MgMoCu2 (P4/mmm)
functional: r2SCAN meta-GGA
product of resistivity and electron mean free path in the ab plane: 8.133 10⁻¹⁶ Ω m²
out-of-plane (c-axis) ρλ product: 20.61 10⁻¹⁶ Ω m²

tetragonal Ti<sub>3</sub>Pt<sub>2</sub>Ga (P4/mmm)
functional: GGA-PBEsol
product of resistivity and electron mean free path in the ab plane: 8.130 10⁻¹⁶ Ω m²
out-of-plane (c-axis) ρλ product: 10.16 10⁻¹⁶ Ω m²
Voigt-Reuss-Hill Poisson ratio ν<sub>VRH</sub>: 0.287
speed of sound (longitudinal, polycrystalline): 5.181 km/s
speed of sound (shear waves, polycrystal): 2.830 km/s
θ<sub>D</sub> from elastic constants: 380.8 K

rhombohedral Zr<sub>2</sub>SbS (R3m), on the lattice of Ti2SbS
functional: r2SCAN meta-GGA
product of resistivity and electron mean free path in the ab plane: 11.48 10⁻¹⁶ Ω m²
out-of-plane (c-axis) ρλ product: 11.60 10⁻¹⁶ Ω m²

tetragonal Ba<sub>2</sub>CuAgN (P4/mmm)
functional: GGA-PBEsol
product of resistivity and electron mean free path in the ab plane: 21.07 10⁻¹⁶ Ω m²
out-of-plane (c-axis) ρλ product: 12.39 10⁻¹⁶ Ω m²
Voigt-Reuss-Hill Poisson ratio ν<sub>VRH</sub>: 0.293
speed of sound (longitudinal, polycrystalline): 3.704 km/s
speed of sound (shear waves, polycrystal): 2.003 km/s
θ<sub>D</sub> from elastic constants: 231.3 K

rhombohedral IrPt (R-3m), on the lattice of IrRh
functional: GGA-PBEsol
product of resistivity and electron mean free path in the ab plane: 4.205 10⁻¹⁶ Ω m²
out-of-plane (c-axis) ρλ product: 3.745 10⁻¹⁶ Ω m²

MgPd2Zn3 (P6/mmm)
functional: GGA-PBEsol
product of resistivity and electron mean free path in the ab plane: 14.06 10⁻¹⁶ Ω m²
out-of-plane (c-axis) ρλ product: 7.710 10⁻¹⁶ Ω m²
Voigt-Reuss-Hill Poisson ratio ν<sub>VRH</sub>: 0.335
speed of sound (longitudinal, polycrystalline): 4.728 km/s
speed of sound (shear waves, polycrystal): 2.355 km/s
θ<sub>D</sub> from elastic constants: 313.8 K

rhombohedral Ti<sub>2</sub>SnN (R3m)
functional: r2SCAN+D3(BJ)
product of resistivity and electron mean free path in the ab plane: 9.679 10⁻¹⁶ Ω m²

rhombohedral Hf<sub>2</sub>InC (R3m)
functional: GGA-PBEsol
product of resistivity and electron mean free path in the ab plane: 15.54 10⁻¹⁶ Ω m²
out-of-plane (c-axis) ρλ product: 146.8 10⁻¹⁶ Ω m²
total-energy difference E − E_P63/mmc: 25.90 meV/atom

tetragonal SrPt<sub>2</sub>ZnIn (I-4m2)
functional: GGA-PBEsol
product of resistivity and electron mean free path in the ab plane: 13.12 10⁻¹⁶ Ω m²
out-of-plane (c-axis) ρλ product: 13.05 10⁻¹⁶ Ω m²
Voigt-Reuss-Hill Poisson ratio ν<sub>VRH</sub>: 0.384
speed of sound (longitudinal, polycrystalline): 3.500 km/s
speed of sound (shear waves, polycrystal): 1.517 km/s
θ<sub>D</sub> from elastic constants: 185.1 K

trigonal Ti<sub>2</sub>TaW<sub>3</sub> (P3m1)
functional: GGA-PBEsol
product of resistivity and electron mean free path in the ab plane: 8.009 10⁻¹⁶ Ω m²
out-of-plane (c-axis) ρλ product: 8.113 10⁻¹⁶ Ω m²
Voigt-Reuss-Hill Poisson ratio ν<sub>VRH</sub>: 0.342
speed of sound (longitudinal, polycrystalline): 4.792 km/s
speed of sound (shear waves, polycrystal): 2.349 km/s
θ<sub>D</sub> from elastic constants: 311.8 K

trigonal ZnAgCu (P3m1)
functional: r2SCAN+D3(BJ)
product of resistivity and electron mean free path in the ab plane: 8.421 10⁻¹⁶ Ω m²
out-of-plane (c-axis) ρλ product: 7.939 10⁻¹⁶ Ω m²

tetragonal MgAgZn<sub>2</sub> (I4/mmm)
functional: r2SCAN meta-GGA
product of resistivity and electron mean free path in the ab plane: 10.15 10⁻¹⁶ Ω m²
out-of-plane (c-axis) ρλ product: 14.35 10⁻¹⁶ Ω m²

Y2NiAuC (P4/mmm)
functional: GGA-PBEsol
product of resistivity and electron mean free path in the ab plane: 15.58 10⁻¹⁶ Ω m²
out-of-plane (c-axis) ρλ product: 7.540 10⁻¹⁶ Ω m²
Voigt-Reuss-Hill Poisson ratio ν<sub>VRH</sub>: 0.306
speed of sound (longitudinal, polycrystalline): 4.805 km/s
speed of sound (shear waves, polycrystal): 2.542 km/s
θ<sub>D</sub> from elastic constants: 324.2 K

tetragonal Hf<sub>2</sub>Cd (I4/mmm), on the lattice of Hf2Sb
functional: r2SCAN meta-GGA
product of resistivity and electron mean free path in the ab plane: 10.09 10⁻¹⁶ Ω m²
out-of-plane (c-axis) ρλ product: 14.74 10⁻¹⁶ Ω m²

tetragonal LaCuIrP<sub>2</sub> (I-4m2)
functional: GGA-PBEsol
product of resistivity and electron mean free path in the ab plane: 21.19 10⁻¹⁶ Ω m²
out-of-plane (c-axis) ρλ product: 13.28 10⁻¹⁶ Ω m²
Voigt-Reuss-Hill Poisson ratio ν<sub>VRH</sub>: 0.289
speed of sound (longitudinal, polycrystalline): 4.800 km/s
speed of sound (shear waves, polycrystal): 2.614 km/s
θ<sub>D</sub> from elastic constants: 342.5 K

hexagonal HfGe (P6<sub>3</sub>/mmc), started as NiAs type
functional: r2SCAN meta-GGA
product of resistivity and electron mean free path in the ab plane: 24.73 10⁻¹⁶ Ω m²
out-of-plane (c-axis) ρλ product: 22.20 10⁻¹⁶ Ω m²
total-energy difference E − E_Fm-3m: 104.7 meV/atom

tetragonal TiZr<sub>2</sub>Al (I4/mmm), on the lattice of ScZr2Al
functional: GGA-PBEsol
product of resistivity and electron mean free path in the ab plane: 10.30 10⁻¹⁶ Ω m²
out-of-plane (c-axis) ρλ product: 23.73 10⁻¹⁶ Ω m²

tetragonal ZrTi<sub>2</sub>W (P4/mmm)
functional: GGA-PBEsol
product of resistivity and electron mean free path in the ab plane: 5.151 10⁻¹⁶ Ω m²
out-of-plane (c-axis) ρλ product: 9.399 10⁻¹⁶ Ω m²

hexagonal BaMgCd (P-6m2), on the lattice of BaMgAg
functional: GGA-PBEsol
product of resistivity and electron mean free path in the ab plane: 16.29 10⁻¹⁶ Ω m²
out-of-plane (c-axis) ρλ product: 14.32 10⁻¹⁶ Ω m²

tetragonal IrRh (I4<sub>1</sub>/amd)
functional: GGA-PBEsol
product of resistivity and electron mean free path in the ab plane: 3.964 10⁻¹⁶ Ω m²
out-of-plane (c-axis) ρλ product: 4.745 10⁻¹⁶ Ω m²

LaNiSi2 (R-3m), on the lattice of SrNiSi2
functional: GGA-PBEsol
product of resistivity and electron mean free path in the ab plane: 13.60 10⁻¹⁶ Ω m²
out-of-plane (c-axis) ρλ product: 18.41 10⁻¹⁶ Ω m²

La2C (P-3m1)
functional: r2SCAN+D3(BJ)-ATM
product of resistivity and electron mean free path in the ab plane: 24.44 10⁻¹⁶ Ω m²
out-of-plane (c-axis) ρλ product: 26.67 10⁻¹⁶ Ω m²

tetragonal LiAgAl<sub>2</sub> (P4/mmm)
functional: GGA-PBEsol
product of resistivity and electron mean free path in the ab plane: 11.14 10⁻¹⁶ Ω m²
out-of-plane (c-axis) ρλ product: 17.31 10⁻¹⁶ Ω m²

NbTa2W3 (P-3m1)
functional: GGA-PBEsol
product of resistivity and electron mean free path in the ab plane: 6.742 10⁻¹⁶ Ω m²
out-of-plane (c-axis) ρλ product: 7.344 10⁻¹⁶ Ω m²
Voigt-Reuss-Hill Poisson ratio ν<sub>VRH</sub>: 0.363
speed of sound (longitudinal, polycrystalline): 4.633 km/s
speed of sound (shear waves, polycrystal): 2.150 km/s
θ<sub>D</sub> from elastic constants: 283.3 K

face-centered cubic Ir, -2.25% uniaxial strain along [111], other dimensions held
functional: r2SCAN meta-GGA
product of resistivity and electron mean free path in the ab plane: 3.640 10⁻¹⁶ Ω m²
out-of-plane (c-axis) ρλ product: 3.800 10⁻¹⁶ Ω m²
E<sub>strain</sub>: 17.28 meV/atom
uniaxial stress (tension positive): -18.11 GPa

rhombohedral SrMg<sub>2</sub>Pt (R3m)
functional: r2SCAN meta-GGA
product of resistivity and electron mean free path in the ab plane: 12.76 10⁻¹⁶ Ω m²
out-of-plane (c-axis) ρλ product: 20.52 10⁻¹⁶ Ω m²

hexagonal BaNiGa (P-6m2)
functional: r2SCAN meta-GGA
product of resistivity and electron mean free path in the ab plane: 10.32 10⁻¹⁶ Ω m²
out-of-plane (c-axis) ρλ product: 18.15 10⁻¹⁶ Ω m²

BaMg2InGa (I4mm)
functional: GGA-PBEsol
product of resistivity and electron mean free path in the ab plane: 19.62 10⁻¹⁶ Ω m²
out-of-plane (c-axis) ρλ product: 14.04 10⁻¹⁶ Ω m²
Voigt-Reuss-Hill Poisson ratio ν<sub>VRH</sub>: 0.224
speed of sound (longitudinal, polycrystalline): 4.040 km/s
speed of sound (shear waves, polycrystal): 2.410 km/s
θ<sub>D</sub> from elastic constants: 264.7 K

tetragonal TiVNi (I4mm)
functional: r2SCAN+rVV10
product of resistivity and electron mean free path in the ab plane: 8.634 10⁻¹⁶ Ω m²
out-of-plane (c-axis) ρλ product: 8.748 10⁻¹⁶ Ω m²

tetragonal Y<sub>2</sub>AgGa (P4/mmm), on the lattice of Y2CuGa
functional: GGA-PBEsol
product of resistivity and electron mean free path in the ab plane: 17.09 10⁻¹⁶ Ω m²
out-of-plane (c-axis) ρλ product: 14.66 10⁻¹⁶ Ω m²

hexagonal Be<sub>2</sub>Ta (P6/mmm), on the lattice of Be2Zr
functional: GGA-PBEsol
product of resistivity and electron mean free path in the ab plane: 19.56 10⁻¹⁶ Ω m²
out-of-plane (c-axis) ρλ product: 7.564 10⁻¹⁶ Ω m²

rhombohedral Y<sub>2</sub>MoAl<sub>3</sub> (R-3m)
functional: GGA-PBEsol
product of resistivity and electron mean free path in the ab plane: 17.87 10⁻¹⁶ Ω m²
out-of-plane (c-axis) ρλ product: 16.30 10⁻¹⁶ Ω m²
Voigt-Reuss-Hill Poisson ratio ν<sub>VRH</sub>: 0.247
speed of sound (longitudinal, polycrystalline): 5.991 km/s
speed of sound (shear waves, polycrystal): 3.473 km/s
θ<sub>D</sub> from elastic constants: 425.5 K